First-principles data

* PtTeS/MoSTe bilayer: r2SCAN+rVV10 with HSE06 band edges (remark: unreliable, as it has next to no gap; this method failed a lab check: barrier for holes) hole barrier from the lower sheet into the upper 0.845 eV
* Sc(0001) on Pd-ended PdCoO2(0001) (delafossite structure): r2SCAN+rVV10 (remark: this method failed its lab check) work of separation 5.83 J/m², work of adhesion (at most twice the metal's surface energy) 3.00 J/m², contact angle 0 degrees
* P63/mmc V2AlC(0001) on Fm-3m Cu(111): r2SCAN+rVV10 work of separation 4.24 J/m², shortest distance across 2.43 Å, contact potential -0.06 eV
* Ge/Si on Si0.96875Ge0.03125(001): HSE06+SOC electron barrier from the first layer into the second -0.414 eV, hole barrier from the first layer into the second 1.044 eV, theoretical first layer's gap 0.473 eV, theoretical second layer's gap 1.102 eV; vs experiment: the interface of Si with Ge: conduction band offset = 0.26 eV (in size, capacitance-voltage), valence band offset = 0.74 eV (in size, Ge grown on Si, not strain-free)
* hexagonal TaSi<sub>2</sub>(10-10)/cubic SrTiO<sub>3</sub>(110) interface: r2SCAN+rVV10 shortest distance across 1.70 Å, interface dipole -0.07 eV
* tetragonal MgGeP<sub>2</sub>(110)/tetragonal AgGaS<sub>2</sub>(110) heterostructure, lattice match 2: HSE06 (remark: this method missed its lab check) valence offset (film less substrate) 0.56 eV, conduction offset (film less substrate) 0.37 eV
* trigonal Mg<sub>3</sub>Sb<sub>2</sub>(10-11)/tetragonal CdSnP<sub>2</sub>(110) heterostructure: r2SCAN+rVV10 with HSE06 band edges valence offset (film less substrate) 0.61 eV, conduction offset (film less substrate) -0.07 eV
* P<sub>0.8</sub>Hf<sub>0.2</sub>O<sub>1.75</sub>N<sub>0.44</sub>/GaN gate stack: r2SCAN (remark: a learned potential made the glass) insulator density 3.095 g/cm³, insulator's optical permittivity 2.506
* tetragonal TiAl(101)/monoclinic HfZrO<sub>4</sub>(10-2) [ferroelectric hafnia (210)] interface: r2SCAN+rVV10 shortest distance across 2.06 Å, interface dipole 1.17 eV
* NiSi<sub>2</sub> in contact with AlGaN<sub>2</sub>(10-10): r2SCAN interface energy 1.39 J/m²
* I-42d CdSnAs2(110) on F-43m CdS(110): HSE06 (remark: not checked against measurements) valence offset (film less substrate) 1.41 eV, conduction offset (film less substrate) -0.51 eV
* cubic LaAlO<sub>3</sub>(110) (distorted by relaxation)/orthorhombic SrRuO<sub>3</sub>(100) interface: r2SCAN+rVV10 (remark: an idealized interface; this method failed its lab check) inverse interface capacitance with relaxed ions 1.2 m²/F, added equivalent oxide thickness with relaxed ions 0.4 Å